HISS predicts that H_i in a-InGaZnO4 (mean value over the sites) (remark: a learned potential made the glass; not checked against measurements) has a transition level below conduction band (+1/-1, counting only the hydride at -1) of -0.56 eV.